Calculated properties

Mg₆GeO₈ (Fm3̄m), Sb_Ge defect / DD-RSH-CAM (remark: further charges may be stable) / ε(+/−) − Ev 7.39 eV / Ec − ε(+/−) 0.89 eV
silver zinc indium telluride AgZnInTe₃ (Cm), V_Ag defect / r²SCAN+rVV10 with HSE06 band edges / ε(0/−) − Ev 0.03 eV / Ec − ε(0/−) 0.99 eV
perovskite LaTmO₃, V_La defect / r²SCAN with HSE06 band edges (remark: 4f levels left out) / ε(+/−) − Ev 1.23 eV / Ec − ε(+/−) 5.22 eV / ε(2−/3−) − Ev 1.53 eV / Ec − ε(2−/3−) 4.92 eV
potassium copper sulfide KCuS (Pnma), V_S defect / DD-RSH-CAM (remark: further charges may be stable) / ε(+/0) − Ev 1.74 eV / Ec − ε(+/0) 2.91 eV
Cu₂CdSiTeSe₃ (Cm), F_Se defect, site multiplicity 4, Wyckoff letter b, coordinates 0.36, 0.28, 0.22 / r²SCAN with HSE06 band edges / ε(+/0) − Ev 1.36 eV / Ec − ε(+/0) 0.01 eV
lithium magnesium bromide Li₂MgBr₄ (Cmmm), Zn_Li defect / r²SCAN with HSE06 band edges / ε(+/0) − Ev 3.97 eV / Ec − ε(+/0) 1.83 eV / ε(0/−) − Ev 4.34 eV / Ec − ε(0/−) 1.46 eV
beta-Ga2O3 (C2/m), Hf on Ga's site next to Mg on Ga's site / HSE06 / ε(+/0) − Ev 0.48 eV / Ec − ε(+/0) 3.71 eV
Cu3PSe2S2 (Pmn21, no. 31), Er incorporated on the Cu sublattice, crystallographic site 2a located at 0, 0.17, 0 / r²SCAN with HSE06 band edges (remark: further charges may be stable; 4f levels left out) / ε(2+/+) − Ev 0.64 eV / Ec − ε(2+/+) 0.93 eV / ε(+/0) − Ev 0.79 eV / Ec − ε(+/0) 0.79 eV
beta-silicon nitride, P_Si–C_Si complex / HSE06 / ε(+/0) − Ev 3.06 eV / Ec − ε(+/0) 2.71 eV / ε(0/−) − Ev 3.82 eV / Ec − ε(0/−) 1.96 eV / ε(−/3−) − Ev 4.58 eV / Ec − ε(−/3−) 1.20 eV
barium magnesium oxide BaMgO₂ (P4/nmm), V_Ba defect / r²SCAN with HSE06 band edges (remark: further charges may be stable) / ε(−/2−) − Ev 1.13 eV / Ec − ε(−/2−) 3.06 eV
strontium zinc arsenide SrZn₂As₂ (P3̄m1), V_Zn defect / HSE06 / ε(0/−) − Ev 0.01 eV / Ec − ε(0/−) 1.13 eV / ε(−/2−) − Ev 0.06 eV / Ec − ε(−/2−) 1.08 eV
CdIn₄As₄Se (R3m), Sn_In defect, Wyckoff site 3a, x = 0, y = 0, z = 0.4 / DD-RSH-CAM / ε(+/0) − Ev 0.53 eV / Ec − ε(+/0) 0.00 eV
LuNbO4 (P2/c), Co on Nb's site / r²SCAN with HSE06 band edges (remark: further charges may be stable) / ε(2−/3−) − Ev 3.45 eV / Ec − ε(2−/3−) 1.52 eV
hafnium dioxide (Pca2₁), F_O defect, Wyckoff site 4a, x = 0.13, y = 0.43, z = 0.36 / r²SCAN with HSE06 band edges / ε(+/0) − Ev 5.41 eV / Ec − ε(+/0) 0.68 eV
Cu6SnWS8 (F-43m), F on S's site, site 16e at 0.38 0.38 0.38 / r²SCAN with HSE06 band edges / ε(+/−) − Ev 1.13 eV / Ec − ε(+/−) 0.47 eV
barium zincate (P3₁21), Hᵢ defect / DD-RSH-CAM / ε(+/−) − Ev 4.03 eV / Ec − ε(+/−) 1.41 eV